the decomposition of adsorbed SiH$_{3}$N(C(CH$_{3}$)(NCH$_{3}$))(CH$_{3}$) to adsorbed SiH$_{2}$N(C(CH$_{3}$)(NCH$_{3}$))(CH$_{3}$) and adsorbed H over Ru(10$\bar{1}$5) was studied in harmonic transition-state theory on rev-vdW-DF2 (remark: this method missed its lab check on barriers; it probably has a faster way to split), where its log10 of the reverse rate constant in s⁻¹ at 300 °C, per site at unit coverages equals 9.7 and its reactive sticking coefficient at 300 °C (log10) equals 0.0.
gaseous [Mo(OMe)5]2 was studied in r2SCAN-D4//PBE0-D3(BJ) (remark: a ground state's spin is unsure), where its S–T gap (positive when the singlet is lower) equals 0.9 kJ mol⁻¹.
Mo(CO)6 adsorbed on a full inhibitor layer of benzotriazole (bound by benzotriazole → C6H5N3*; 2.0 per nm²) on bare W(110) (1.48 nm² cell) was studied in transition-state theory on r2SCAN+rVV10 (remark: not checked against measurements; with estimated vibrations), where its decadic logarithm of the molecular desorption rate constant in s⁻¹ at 150 °C equals 11.9.
the surface reaction CH$_{2}$NH$_{2}$* → CH$_{2}$NH* + H* on the Si-terminated PtSi(011) surface (axes b < a < c) was studied in rev-vdW-DF2 (remark: not checked against measurements), where its reaction energy with each species adsorbed separately equals -0.43 eV.
Interstitial F in MgO (Fm-3m) (charge -1, no free-carrier scattering, 1e20 defects/cm³, 300 K, relaxation-time approximation) was studied in HSE06 (partly with r2SCAN force constants) + T-matrix and Boltzmann transport (remark: the same calculation in r2SCAN missed its lab check on dopants that give free carriers; the defect's scattering is probably a little low; may not be converged in the phonon mesh), where its frequency below which phonons contribute 50% of κ$_{L}$ equals 6.7 THz and its phonon mean free path ℓ at which the normalised accumulated κ is 50% equals 25 nm.
The reaction [C6H17N2Si]* + MoCp2H2 → H* + [C6H17N2Si]MoH(C5H5)2* (MoCp2H2 = bis(cyclopentadienyl)dihydridomolybdenum) at a full inhibitor layer of bis(dimethylamino)dimethylsilane (bound by SiMe2(NMe2)2 → SiC6H17N2* + ½ H2; 2.0 per nm²) on bare Mo(110) (1.54 nm² cell, gas at 10 Pa) was studied in transition-state theory on r2SCAN+rVV10 (remark: not checked against measurements; a structure isn't fully relaxed; from a constrained structure, not a true saddle; other bonds change too; the final products' energy is unknown; with estimated vibrations), where its lg(r$_{net}$ / s⁻¹) per site, competing pathways excluded, T = 150 °C equals -30.1, its lg(r$_{net}$ / s⁻¹) per site, competing pathways excluded, T = 250 °C equals -24.6 and its lg(r$_{net}$ / s⁻¹) per site, competing pathways excluded, T = 350 °C equals -20.8.
a supported Rh_4 cluster on the θ-TaN(0001) surface with a complete NH layer in the next N positions (unreacted with the surface) was studied in r2SCAN+rVV10 (remark: this method missed its lab check; a lower flat form between the capping groups may have been missed; rests on an intact structure that is metastable against reacting with the surface; the program warned about an electronic state; the slab's magnetism may be an artefact; an idealized termination), where its energy of the heaped or upright form less the flat-lying form equals -1.70 eV.
Within optB88-vdW//rev-vdW-DF2, *SiH$_{4}$ + *Cl → *SiH$_{3}$ + *HCl on the mixed Co/Si-terminated CoSi(100) surface (remark: the same calculation in rev-vdW-DF2 missed its lab check) is found to have an activation energy relative to the separately adsorbed reactants of 0.69 eV.
Within transition-state theory on ωB97M-V//r2SCAN+rVV10, the reaction O-H* + AlMe2(OiPr) → O-AlMe(OiPr)* + CH4 (AlMe2(OiPr) = isopropoxodimethylaluminium) at a full inhibitor layer of bis(dimethylamino)dimethylsilane (bound by SiMe2(NMe2)2 + H* → SiC4H12N* + C2H7N; 2.1 per nm²) on amorphous SiO$_{2}$ with 4.1 OH per 100 Å² of surface (1.45 nm² cell, gas at 10 Pa) (remark: not checked against measurements; one patch of a glass that a learned potential made; the slab has a lower form; with estimated vibrations) is found to have a lg(r$_{net}$ / s⁻¹) per site, competing pathways excluded, T = 150 °C of -1.7, a lg(r$_{net}$ / s⁻¹) per site, competing pathways excluded, T = 250 °C of -1.6 and a lg(r$_{net}$ / s⁻¹) per site, competing pathways excluded, T = 350 °C of -1.7.
Within scalar-relativistic Hartree-Fock, an isolated pair of neutral Ne and Ba atoms (lowest electronic state found, classical scattering by the repulsive part of the potential, by centre-of-mass energy) (remark: not checked against measurements) is found to have an elastic momentum-transfer cross section Q$_{m}$ at 100 eV of 3.64 Å², an elastic momentum-transfer cross section Q$_{m}$ at 300 eV of 2.16 Å² and an elastic momentum-transfer cross section Q$_{m}$ at 1000 eV of 1.08 Å².
Within rev-vdW-DF2, Mo in place of one Ta atom in the top plane of the Ta(110) surface is found to have a h_Mo above the clean-surface top atomic plane of -0.09 Å, a distance of Mo from the ideal lattice position of 0.09 Å, a nearest-neighbor Mo–Ta distance of 2.69 Å, a net charge on molybdenum (Bader partitioning) of -0.54 e and a largest atomic displacement in the host lattice of 0.07 Å.
gaseous ZrH3 (name: zirconium trihydride) was studied in CCSD(T)//ωB97X-D3(BJ) (remark: not checked against measurements), where its vertical ionization potential equals 7.66 eV, its adiabatic ionisation potential (AIP) equals 7.42 eV and its EA_vert equals 0.51 eV.
Within transition-state theory on r2SCAN+rVV10 with rev-vdW-DF2's prefactor, an isolated Cu adatom on the clean, Ti-terminated TiN(111) surface (remark: this method missed its lab check on barriers; the program warned about an electronic state; the slab's magnetism may be an artefact; only a scale, as the barrier is under 3 kT) is found to have a rate constant k$_{hop}$(250 °C) per path, easiest direction of 1.5e+11 s⁻¹ and a rate constant k$_{hop}$(400 °C) per path, easiest direction of 2.5e+11 s⁻¹.
Within r²SCAN, TiSi2 (Fddd) (C54 structure, axes b < a < c, in tension along [001], other stresses relaxed) (remark: past the first instability in r2SCAN) is found to have an effective elastic modulus of the slowest sound wave at tensile strain ε = 10% of -59.3 GPa and an effective elastic modulus of the slowest sound wave at tensile strain ε = 17.5% of -16.1 GPa.
an O vacancy near the interface of SiO$_{2}$ on Si$_{3}$N$_{4}$ (0.2 Å into the amorphous Si3N4 from interface 1, at a site bonded to 2 Si) was studied in HSE (remark: one site in one model; one charge is only metastable; the glass itself may hold the carrier; the defect moves or rebonds away from this site; not converged with the cell's size; this method missed its lab check; includes rebonding), where its 1D configuration coordinate offset ΔQ, charge states +2/0 equals 21.0 amu^½ Å.
the gas-phase bond fission of PH$_{2}$(SH) yielding PH(SH) + H was studied in CCSD(T)//ωB97X-D3(BJ) (remark: not checked against measurements), where its bond dissociation energy D_0 equals 3.18 eV.